Calculated properties

DFT (r2SCAN) run on LN-type zinc tin trioxide, (01-12) face (remark: may be polar) finished: surface energy = 1.59 J/m²
r²SCAN+rVV10 run on ThNbGe2 [Pnma], (101) surface finished: surface energy = 1.54 J/m²
r²SCAN+rVV10 run on KCaNb2O6 [#65], (111) face (remark: perhaps lowered by a distortion) finished: surface energy = 1.44 J/m²
r²SCAN+rVV10 run on zinc telluride (ZnTe) [#186], (11-21) face finished: surface energy = 0.47 J/m²; vs expt.: ZnTe (F-43m): surface energy = 0.56 J/m² ((110) face, fracture energy, fracture experiments)
DFT (PBEsol) run on VCoAl [Cmcm], (001) surface, no spin finished: surface energy = 2.61 J/m²
DFT (r2SCAN) run on Ti2Rh5Al [#55], (010) face finished: surface energy = 2.52 J/m²
r²SCAN+rVV10 run on potassium calcium bromide (KCaBr3) [#62], (111) face finished: surface energy = 0.37 J/m²
DFT (r2SCAN) run on YFe3 [#194], (0001) face finished: surface energy = 1.62 J/m²
DFT (r2SCAN) run on BaAu11Zn [#12], (041) face finished: surface energy = 0.86 J/m²
r²SCAN+rVV10 run on La16MoPd15Sb32 [#121], (112) face finished: surface energy = 0.94 J/m²
DFT (r2SCAN) run on iron trialuminide (FeAl3) [#136], (001) face, no spin (remark: may be polar) finished: surface energy = 2.06 J/m²
DFT (r2SCAN) run on Sr2MgTeO6 [C2/m], (20-1) surface finished: surface energy = 1.42 J/m²